Calculated properties

Ta substituting for Ni at the Σ3 (112)[1-10] symmetric tilt grain boundary in NiAl with the CsCl structure (Ni substitutional site, 1.3 Å off the boundary plane, 1 solute/0.80 nm²) was studied in r2SCAN (remark: not checked against measurements), where its solute binding energy relative to a substitutional site in bulk NiAl, negative if bound equals -0.56 eV.

Cu substituting for Al at the coincidence interface of NiAl(110) with N-terminated wurtzite AlN(000-1) (solute on the most open Al site, one per 0.93 nm², 8:11 cell match, 12.4° rotation, AlN strain 3.7% and -2.7%) was studied in r2SCAN (remark: not checked against measurements; an idealized interface, with no sites tried inside the AlN), where its solute binding energy relative to a substitutional site in bulk NiAl, negative if bound equals 0.50 eV.